First-principles data

crystal, symmetry, system, observed, method, remark, result
GdLaO3 (gadolinium lanthanum oxide), P3m1, -, -, PBEsol, -, average volume per atom 15 Å^3/atom
molybdenum disulfide, -, "nanosheet, 2L, θ = 180°, S-over-hollow registry", -, rSCAN, -, conduction band minimum below the vacuum level 4.3 eV
gallium oxide, Cmc2_1, -, "Ga2O3 (β, monoclinic): band gap = 4.8 eV (approximate)", HSE06, -, theoretical energy gap 4.3 eV
SnGe3S2TeSe, Pm, 2:2 superlattice, -, r2SCAN+rVV10, doubtful, average electron effective mass 0.31 mₑ
tantalum disulfide, -, "nanosheet, bilayer, 0° twist, S atop S", -, PBE+D3(BJ), -, unit cell dimension a 3.307 Å; nearest-neighbor distance averaged over all atoms 2.470 Å; geometric thickness (center to center of the outermost atoms) 9.623 Å; interlayer separation d (center to center) 6.480 Å
FeWSi2 (iron tungsten silicide), Amm2, -, -, RPBE, doubtful: it includes the strain energy of another functional's geometry, E_f 0.0 eV atom⁻¹
zirconium carbide, P6_3mc, -, -, PBEsol, -, N(E) within ~0.4 eV of EF 0.103 states/eV per atom
LaYNi2C4 (lanthanum yttrium nickel carbide), Pmm2, 1:1 superlattice, -, PBEsol, doubtful: it includes the strain energy of another functional's geometry, E_f -0.3 eV atom⁻¹
intermetallic FeMoCo3Pt3, Pmm2, 2:2 superlattice, -, PBE, -, N(E) within ~0.4 eV of EF 0.964 states/eV per atom; spin polarization ratio near the Fermi energy -28.48 %; maximum local spin moment 3.106 μB
Ta2NbCrP4, Pmm2, 1 + 1 superlattice, -, PET-OMat-S (machine-learned potential), -, average volume per atom 15 Å^3/atom
MgCdSi2P4, I-4, -, -, r2SCAN, -, average electron effective mass 0.39 mₑ
intermetallic CrMoNi6, Pmm2, 1:1 superlattice, -, PBE, -, crystallographic density Dx 9.011 g/cc; nearest-neighbor distance averaged over all atoms 2.492 Å; unit cell dimension a 4.162 Å; b lattice parameter 5.026 Å; cell parameter along the c axis 4.405 Å; average nearest-neighbor distance around Mo (CN = 12) 2.545 Å
intermetallic MgScAu6, P-3m1, 2:2 superlattice, -, r2SCAN, -, crystallographic density Dx 14.63 g/cc; nearest-neighbor distance averaged over all atoms 2.911 Å; unit cell dimension a 5.856 Å; cell parameter along the c axis 9.560 Å; average nearest-neighbor distance around Sc (CN = 12) 2.930 Å; average nearest-neighbor distance around Mg (CN = 12) 2.921 Å
rock-salt ZrN, Fm-3m, -, -, LAK, -, N(E) within ~0.4 eV of EF 0.329 states/eV per atom
NbSTe, R3m, -, -, PBE+D3(BJ), doubtful, N(E) within ~0.4 eV of EF 0.767 states/eV per atom
intermetallic Ni2SnBi, P-3m1, 4:4 superlattice, -, MACE-MPA-0 (machine-learned potential), -, average volume per atom 19 Å^3/atom